According to r2SCAN, an O atom (bonded to 2 In and 1 Ga; to 3 In and 1 Ga without the defect; 3.63 Å from the defect) at an O vacancy holding one H (charge +1; as H on metal; the missing O was bonded to 2 In and 1 Ga; nearest metals Ga at 1.9 Å, In at 2.2 Å, In at 2.4 Å, Ga at 3.0 Å and Ga at 3.4 Å) in In-Ga-O in the amorphous phase (In:Ga at. ratio 1:2) (remark: such values missed their lab check; a learned potential made the glass) has a nuclear quadrupole coupling constant C_Q of ¹⁷O of 5.18 MHz and an EFG asymmetry parameter η of 0.40.

According to LAK on r²SCAN geometries, an O atom (bonded to 2 In, 1 Ga and 1 Zn; 3.92 Å from the defect) at interstitial H (charge +1; as a hydroxyl; nearest metals Ga at 2.3 Å, Zn at 2.4 Å, Zn at 2.5 Å, Ga at 2.6 Å and Zn at 3.2 Å) in non-crystalline InGaZnO₄ formed by cooling at 3 kelvin per picosecond (remark: such values missed their lab check; a learned potential made the glass; the sign means little, as η is near 1) has a nuclear quadrupole coupling constant C_Q of ¹⁷O of -2.28 MHz.

At the LAK on r²SCAN geometries level, an O atom (bonded to 3 In; to 3 In and 1 Zn without the defect; 3.06 Å from the defect) at interstitial H (charge +1; as a hydroxyl; nearest metals In at 2.6 Å, In at 2.6 Å, In at 3.0 Å, In at 3.1 Å and In at 3.2 Å) in amorphous oxide with a metal composition of In:Ga:Zn = 10:1:1 (remark: such values missed their lab check; a learned potential made the glass; includes a lasting rearrangement of the glass) shows a nuclear quadrupole coupling constant C_Q of ¹⁷O of 2.65 MHz.

According to r²SCAN with semicore states, an O atom (bonded to 1 In, 2 Ga and 1 Zn at 1.88 to 2.42 Å) in amorphous oxide with a metal composition of In:Ga:Zn = 3:2:1 (defect-free quenched configuration #1) (remark: such values missed their lab check; a learned potential made the glass) has a nuclear quadrupole coupling constant C_Q of ¹⁷O of 4.62 MHz.

According to LAK on r²SCAN geometries, an O atom (bonded to 1 Ga and 2 Zn; to 1 In, 1 Ga and 2 Zn without the defect; 3.17 Å from the defect) at interstitial H (charge +1; as a hydroxyl; nearest metals Zn at 2.3 Å, In at 2.6 Å, In at 2.8 Å, Ga at 2.8 Å and Zn at 3.3 Å) in amorphous In-Ga-Zn oxide (In:Ga:Zn = 1:1:2) (remark: such values missed their lab check; a learned potential made the glass) has a nuclear quadrupole coupling constant C_Q of ¹⁷O of 2.30 MHz.

According to HSE06 on r²SCAN geometries, an O atom (neighbours Ga at 1.85 Å (which has 4 O), Ga at 2.02 Å (5 O), In at 2.04 Å (4 O); 2.77 Å from the defect) at interstitial H (charge -1; as H on metal; nearest metals In at 1.8 Å, In at 2.2 Å, Ga at 2.6 Å, In at 2.8 Å and In at 3.4 Å) in amorphous oxide with a metal composition of In:Ga:Zn = 3:1:1 (remark: such values missed their lab check; a learned potential made the glass; usually not the lowest form at this charge; includes a lasting rearrangement of the glass) has a nuclear quadrupole coupling constant C_Q of ¹⁷O of 5.28 MHz and an EFG asymmetry parameter η of 0.36.

According to r2SCAN, an O atom (bonded to 3 In and 1 Zn at 1.97 to 2.26 Å) in amorphous oxide with a metal composition of In:Ga:Zn = 2:1:1 (defect-free quenched configuration #3) (remark: such values missed their lab check; a learned potential made the glass) has a nuclear quadrupole coupling constant C_Q of ¹⁷O of 1.93 MHz and an EFG asymmetry parameter η of 0.74.

At the HSE06 on r²SCAN geometries level, an O atom (bonded to 4 Zn; 3.98 Å from the defect) at interstitial H (charge +1; as a hydroxyl; nearest metals Zn at 2.6 Å, Zn at 2.7 Å, Zn at 2.8 Å, Zn at 3.0 Å and Zn at 3.0 Å) in amorphous Ga-Zn oxide (Ga:Zn = 1:5) (remark: such values missed their lab check; a learned potential made the glass; includes a lasting rearrangement of the glass) shows a nuclear quadrupole coupling constant C_Q of ¹⁷O of 1.92 MHz.

According to LAK on r²SCAN geometries, an O atom (bonded to 3 Ga; 4.00 Å from the defect) at interstitial H (charge -1; as H on metal; nearest metals Zn at 1.7 Å, Ga at 1.7 Å, Zn at 3.1 Å, Ga at 3.2 Å and Zn at 3.2 Å) in amorphous Ga-Zn oxide (Ga:Zn = 5:1) (remark: such values missed their lab check; a learned potential made the glass; usually not the lowest form at this charge; includes a lasting rearrangement of the glass) has a nuclear quadrupole coupling constant C_Q of ¹⁷O of 5.39 MHz.

According to r²SCAN with semicore states, an O atom (bonded to 1 In and 2 Ga at 1.86 to 2.11 Å) (the higher in coupling of 2 such) in amorphous In-Ga-Zn oxide (In:Ga:Zn = 1:4:1) (defect-free, quenched sample 1) (remark: such values missed their lab check; a learned potential made the glass) has a nuclear quadrupole coupling constant C_Q of ¹⁷O of 3.88 MHz.

According to r2SCAN, an O atom (bonded to 1 In and 2 Ga; 3.20 Å from the defect) at an O vacancy holding two H (charge 0; as two H on metals; the missing O was bonded to 1 In and 2 Ga; nearest metals Ga at 1.9 Å, Ga at 2.0 Å, In at 2.2 Å, In at 3.2 Å and Ga at 3.2 Å) in amorphous In-Ga oxide (In:Ga = 1:1) (remark: such values missed their lab check; a learned potential made the glass) has a nuclear quadrupole coupling constant C_Q of ¹⁷O of 4.39 MHz and an EFG asymmetry parameter η of 0.73.

According to HSE06 on r²SCAN geometries, an O atom (bonded to 2 In and 1 Zn at 1.97 to 2.16 Å) in In-Zn-O in the amorphous phase (In:Zn at. ratio 1:2) (defect-free quenched configuration #1) (remark: such values missed their lab check; a learned potential made the glass) has a nuclear quadrupole coupling constant C_Q of ¹⁷O of 2.87 MHz.